DFT results

At the PBEsol level, Ga5PAs4 (I-4) shows a K_0 of 72 GPa. According to PET-OMat-S (machine-learned potential), MgHfZn6 (P4/mmm, #123) has a K_0 of 75 GPa. At the PET-OMAD-S (machine-learned potential) level, Ta3Ga (Pm-3n, #223) shows a K_0 of 177 GPa. At the HSE06 level, Ni2AlSi2 (P-3m1, #164) shows a K_0 of 169 GPa.